| crystal | space group | case | method | valence band maximum below the vacuum level [eV] |
|---|---|---|---|---|
| Cd4ZnS4Te(11-20) surface | R3m | 4.1 Å thick layer | vdW-DF-cx | 5.90 |